First-principles data

Within r2SCAN+rVV10, W ad-cluster of 6 atoms on a freestanding MoS₂ sheet one layer thick, lacking one in 16 of its top S atoms (lowest-energy structure found, unreacted with the surface) (remark: this method missed its lab check; each separated part has a vacancy of its own; rests on an intact structure that is metastable against reacting with the surface; the program warned about an electronic state) is found to have a ΔE for detaching one adatom to infinite separation on the surface of 0.84 eV, an E_frag (4 + 2 atoms, fragments adsorbed) of 2.05 eV and an E_frag (3 + 3 atoms, fragments adsorbed) of 2.61 eV.
Within r2SCAN+rVV10//rev-vdW-DF2, CH3CH(CH3)OH adsorbed on Ru(0001) precovered with 1.9 (EtCp) per nm² (1.59 nm² cell) (remark: the same calculation in rev-vdW-DF2 missed its lab check on clean surfaces; the clean surface's cell may differ in width) is found to have a shift in adsorption energy vs. the clean surface (positive if weaker) of 0.18 eV.
F_i defect in amorphous In-Ga-Zn oxide, cation ratio In:Ga:Zn = 2:3:1 (site of a threefold-coordinated fluoride anion at charge -1, F bound to Zn at 2.14 Å and In at 2.20 and 2.29 Å, EF at the bottom of the conduction band, with respect to ½F₂) was studied in HSE06 (relaxed in HSE06) (remark: a learned potential made the glass; not checked against measurements; one site in one model), where its charged-state formation energy (q = -1) equals -3.50 eV.
Within r2SCAN+rVV10, a ferroelectric Pca2_1 Hf₀.₅Zr₀.₅O₂(111) film sandwiched between Ru(0001) electrodes under short-circuit conditions (6 cation planes thick, ordered alloy, at -2% biaxial strain, hcp Ru strained to fit the film, abrupt single-domain model, polarization counted from cubic fluorite, at the interface that the polarization points away from) (remark: not checked against measurements) is found to have an interfacial O–Ru contact density (O in the film, Ru in the electrode) of 11.5 per nm², a minimum O(film)–Ru(electrode) interatomic distance d_min of 2.00 Å, a mean contact distance d(O_film–Ru_electrode) of 2.21 Å, an interfacial Zr–Ru contact density (Zr in the film, Ru in the electrode) of 16.1 per nm², a minimum Zr(film)–Ru(electrode) interatomic distance d_min of 3.00 Å and a mean contact distance d(Zr_film–Ru_electrode) of 3.43 Å.
Within HSE06 on r2SCAN+rVV10 geometries, rock salt-type Al₀.₈₃Sc₀.₁₇N:In (16.7% of cations) (zero pressure, one Al₃₂Sc₈In₈N₄₈ SQS) (remark: not checked against measurements) is found to have a valence-band maximum relative to that of the wurtzite phase, aligned at the anions of 0.78 eV and a CBO with respect to the wurtzite phase (anion-aligned, positive if higher than in wurtzite) of 0.44 eV.
the product complex of the gas-phase reaction MoH2Cp2 + Si(NH2)4 → MoH(NH2)Cp2 + SiH(NH2)3 (singlet; second reactant: a molecular model of an amino group; surface modeled: silicon nitride) was studied in ωB97M-V//ωB97X-D3(BJ) (remark: not checked against measurements), where its ΔH_298 with respect to the isolated reactants equals 112.7 kJ mol⁻¹.
the gas-phase dissociative electron attachment e⁻ + P(NH2)3 → P(NH2)2 + NH2⁻ was studied in PBE0-D3(BJ)//ωB97X-D3(BJ) (remark: not checked against measurements), where its thermodynamic threshold energy at 0 K equals 2.84 eV.
the gas-phase dissociation BCl2(SMe)⁻ → BCl(SMe) + Cl⁻ was studied in ωB97M-V//ωB97X-D3(BJ) (remark: not checked against measurements), where its D(0 K) equals 1.63 eV.
The reaction GaCl* + F* + SiCl4(g) → GaCl2* + SiFCl3(g) at the added Ga atom (originally bonded to 6 F) on GaF₃(011̄2) with one added GaF₃ unit (periodic surface cell, 2.01 nm² in area) was studied in rev-vdW-DF2//r2SCAN+rVV10 (remark: not checked against measurements), where its ligand uptake energy (negative = exothermic) equals -0.69 eV.
Within rev-vdW-DF2, hfac adsorbed on Ir(111) (hfac: hexafluoroacetylacetonate) (remark: this method missed its lab check) is found to have a formation energy w.r.t. H₂O(g) + CH₄(g) + HF(g) + H₂(g) of 8.56 eV.
Within RPBE//rev-vdW-DF2, the reaction HF* → F* + H* on Mo/N-terminated β-Mo2N(001) is found to have an energy barrier for the surface reaction from the adsorbed initial state of 0.14 eV and a transition-state energy referenced to the vapor-phase reactant of -0.02 eV.
Within r2SCAN with a full core hole, an O atom (neighbours Ga at 1.83 Å (which has 4 O), Ga at 1.88 Å (4 O), Zn at 2.07 Å (5 O); 3.77 Å from the defect) at an O vacancy (charge 0; the missing O was bonded to 1 In, 2 Ga and 1 Zn; nearest metals Zn at 1.5 Å, Ga at 1.7 Å, Ga at 2.3 Å, In at 2.4 Å and Ga at 3.7 Å) in a-InGaZnO₄ at a low density of 5.53 g/cm³ (remark: such values missed their lab check; a learned potential made the glass) is found to have an E_onset(with defect) − E_onset(without defect) for the same atom's O K-edge absorption of -0.50 eV and an O K-edge XAS spectral centroid relative to that of the same atom in the absence of the defect of 0.08 eV.
Within scalar-relativistic ωB97M-V, an isolated C⁰–Mo⁰ atom pair (pair energy minus the sum of the isolated-atom energies, lowest state found) (remark: not checked against measurements) is found to have a pair interaction energy at an interatomic distance of 0.4 Å of 1001.6 eV, a pair interaction energy at an interatomic distance of 0.45 Å of 724.0 eV, a pair interaction energy at an interatomic distance of 0.5 Å of 536.7 eV, a pair interaction energy at an interatomic distance of 0.6 Å of 308.9 eV, a pair interaction energy at an interatomic distance of 0.7 Å of 179.8 eV and a pair interaction energy at an interatomic distance of 0.8 Å of 104.0 eV.
thermal ALD of Mo on Mo(321) from MoO2Br2, then N2H4 (doses: 10 Pa for 2 s then 100 Pa for 10 s, with 5 s purges) was studied in a mean-field microkinetic model on rev-vdW-DF2 (worse than guessing on published processes) (remark: this model missed its lab check; every site acts as a step edge in the model; saturation is unsure, as dense layers rebuild the surface; no growth of Mo, with solid MoN favoured; that may be false, as this functional puts deposition too far uphill), where its net growth per cycle (GPC) of Mo at 100 °C equals 0.00 atoms/nm².
Within r2SCAN+rVV10, polar o-Hf₀.₅Zr₀.₅O₂ with 3.12% of the cations replaced by Ca and 1.56% of the O sites left vacant as compensation ((111) film with εxx = εyy = -1% in the film plane, one Zr₁₆Hf₁₅CaO₆₃ SQS supercell, homogeneous reversal, former spacer layers carrying the polarization afterwards and former polar layers acting as spacers) (remark: this method missed its lab check; real films switch at far lower fields) is found to have a forward intrinsic coercive field (maximum-slope estimate from the switching path) of 10.2 MV/cm and an intrinsic Ec from the steepest slope of the path (backward) of 9.0 MV/cm.
A neutral N atom on C's site in H-covered diamond(001)-2×1 (1.01 nm² cell) was studied in RPBE//r2SCAN+rVV10 (remark: r2SCAN+rVV10 missed its lab check; a carrier lies partly on the slab's underside), where its segregation energy from the ninth atomic layer to the top atomic layer, with that site's H gone to the gas as ½ H2 (negative if favourable) equals -2.82 eV.
Within ωB97M-V//ωB97X-D3(BJ), gaseous AsBr2 (name: arsenic dibromide) (remark: not checked against measurements) is found to have a vertical ionization potential of 8.54 eV, an IP_ad of 8.41 eV and an EA_vert of 1.71 eV.
[Au(H₂O)₄]³⁺ + C₃H₃N₂⁻ ⇌ [Au(C₃H₄N₂)(OH)(H₂O)₂]²⁺ + H₂O in water (ligand, in any protonation state: pyrazole) was studied in r2SCAN-D4/SMD//B3LYP-D4 with 12 explicit outer waters (remark: the same calculation in ωB97M-V/SMD missed its lab check; the method's mean absolute error on like measurements is 1.9 log units), where its log₁₀ K_bind (25 °C) equals 24.0.
Within binary-encounter-Bethe (BEB) theory on Hartree-Fock orbitals with an ωB97M-V threshold, gaseous AlBr3 (name: aluminium tribromide) (remark: not checked against measurements) is found to have a total electron impact ionisation cross-section at 12 eV of 0.176 Å², a total electron impact ionisation cross-section at 15 eV of 2.40 Å², a total electron impact ionisation cross-section at 20 eV of 6.25 Å², a total electron impact ionisation cross-section at 30 eV of 10.7 Å², a total electron impact ionisation cross-section at 50 eV of 13.6 Å² and a total electron impact ionisation cross-section at 70 eV of 13.8 Å².
Trimethylgallium adsorbed on a-SiO₂ (4.1 OH/nm²) (1.45 nm² of surface per supercell) was studied in rev-vdW-DF2//r2SCAN+rVV10 (remark: not checked against measurements; one patch of a glass that a learned potential made; the slab has a lower form), where its adsorption energy of the intact molecule, negative when bound equals -0.57 eV.
N on O's site in amorphous In-Ga-Zn oxide (In:Ga:Zn = 3:2:1) (at an O site originally bonded to Ga at 1.86 Å, Ga at 1.95 Å, In at 2.15 Å, Fermi level at the conduction band minimum, against ½N2 and ½O2) was studied in hybrid DFT (HSE06) (remark: a learned potential made the glass; not checked against measurements, and a related check on crystals missed; a single hole may be bound too weakly; one site in one model), where its charged-state formation energy (q = 0) equals 4.36 eV.
thermal ALD of TiSi2 on Si-terminated C54-TiSi2(111) from TiF4, then SiH2Cl2 (doses: 10 Pa for 2 s then 100 Pa for 10 s, with 5 s purges) was studied in a mean-field microkinetic model on optB88-vdW//rev-vdW-DF2 (worse than guessing on published processes) (remark: this model missed its lab check; some by-products' volatility is assumed; saturation is unsure, as dense layers rebuild the surface; self-limited growth), where its net growth per cycle (GPC) of Si at 200 °C equals 0.81 atoms/nm² and its net growth per cycle (GPC) of Ti at 200 °C equals 0.41 atoms/nm².
Within r2SCAN+rVV10//rev-vdW-DF2, the reaction AlH2F* → AlHF* + H* on Al-terminated Al3Ti(110) (remark: this method puts whole depositions too far uphill) is found to have a reaction energy for separately adsorbed reactants and products of 0.04 eV.
An O atom (in a molecule with no bond to the surface; bonded to C; accepting an H bond from N) of intact adsorbed HCOOH on NH₂/NH-terminated a-Si₃N₄ (4.3 NH₂ nm⁻², 4.3 NH nm⁻²) (surface concentration Γ = 0.86 nm⁻²) was studied in r2SCAN ΔSCF on r2SCAN+rVV10 geometries (remark: its lab check passed, but had no case like this; one small patch, and a learned potential made the glass; the surface is metastable, as it has a lower form; less sure, as electrons probably drifted into a level that the hole pulls down), where its O 1s core ionization energy (relative to the vacuum level of the surface with no adsorbate, calibrated using one experimental peak) equals 536.14 eV.
Within ωB97M-V//ωB97X-D3(BJ), the gas-phase dissociative electron attachment e⁻ + C2HF3 → CF2=CH⁻ + F (parent molecule: trifluoroethylene) (remark: not checked against measurements) is found to have a thermodynamic threshold energy at 0 K of 3.23 eV.
Within rev-vdW-DF2, Rh(CH₂CHCH₂)(CO)₂* → Rh(CH₂CHCH)(CO)₂* + H* on Al/Rh-terminated RhAl(110) (remark: this method puts whole depositions too far uphill) is found to have a reaction energy for separately adsorbed reactants and products of 0.04 eV.
A fluorine atom occupying a phosphorus lattice site in zincblende boron phosphide (RTA at T = 300 K, 1×10²⁰ cm⁻³ neutral defects, F displaced from the lattice site after relaxation) was studied in HSE06 (partly with r2SCAN force constants) + T-matrix and Boltzmann transport (remark: the same calculation in r2SCAN missed its lab check; from a small supercell, whose images affect the defect strongly), where its phonon frequency at 50% cumulative lattice thermal conductivity equals 2.7 THz and its phonon mean free path ℓ at which the normalised accumulated κ is 50% equals 780 nm.
Ir(CH₂CHCH)(CO)₃ on Al/Ir-terminated IrAl(110) was studied in RPBE//rev-vdW-DF2 (remark: the same calculation in rev-vdW-DF2 missed its lab check), where its energy of formation from Ir(s), CH₄(g), H₂O(g) and H₂(g) equals 8.85 eV.
An O atom (neighbours Ga at 1.87 Å (which has 4 O), Zn at 1.97 Å (4 O), Zn at 2.02 Å (4 O), Zn at 2.05 Å (4 O); 3.07 Å from the defect) at an O vacancy holding one H (charge +1; as H on metal; the missing O was bonded to 4 Zn; nearest metals Zn at 1.8 Å, Zn at 2.0 Å, Zn at 2.5 Å, Zn at 3.0 Å and Ga at 3.0 Å) in amorphous Ga-Zn oxide (Ga:Zn = 1:2) was studied in HSE06 ΔSCF on r2SCAN geometries (remark: not checked against measurements; a learned potential made the glass; without the cell's charged background, about 0.2 eV higher per unit of positive charge), where its O 1s core-level shift (CLS) from the mean O binding energy in the pristine film equals 0.50 eV.
Within r2SCAN+rVV10, a free-standing (011) film of 8 cation layers cut from polar orthorhombic (Pca21) ZrO2 (polar axis c, with 1 HCl taken up on each face per 38 Å² cell) (remark: not checked against measurements; it may have no barrier to the lower form; only metastable) is found to have a mean cation q_Bader (cation layer 1 from the +P face) of 2.61 e, a mean cation q_Bader (cation layer 2 from the +P face) of 2.68 e, a mean cation q_Bader (cation layer 3 from the +P face) of 2.67 e, a mean cation q_Bader (cation layer 4 from the +P face) of 2.68 e, a mean cation q_Bader (cation layer 5 from the +P face) of 2.68 e and a mean cation q_Bader (cation layer 6 from the +P face) of 2.68 e.
Within r2SCAN+rVV10, the reaction Si-OH + NH3 → Si-NH2 + H2O of one molecule with one Si-OH bond in a-SiO₂ (1 OH per 6 Si, Si₃₆O₇₅H₆ supercell) (at one typical 1.61 Å bond of the attacked SiO4 unit, leaving O attached to 1 H and 1 Si, its other bond at 123° to this one) (remark: this method missed its lab check on reaction energies; the glass is a bond-switching model) is found to have a free energy change of the reaction at 25 °C with the by-product evolved as gas and every gaseous species at 1 bar of 0.43 eV, a free energy change of the reaction at 400 °C with the by-product evolved as gas and every gaseous species at 1 bar of 0.37 eV and a free energy change of the reaction at 900 °C with the by-product evolved as gas and every gaseous species at 1 bar of 0.29 eV.
A nickel atom occupying an aluminum lattice site in zincblende aluminum phosphide (μi = μi(pure element) for every species) was studied in hybrid DFT (HSE06) (remark: a hybrid suits this metal reservoir poorly; not checked against measurements), where its E_form (EF at midgap) equals 1.96 eV, its stable charge state q at midgap EF equals -1 e, its formation energy at the VBM for charge state 0 equals 2.33 eV and its formation energy at the VBM for charge state -1 equals 3.10 eV.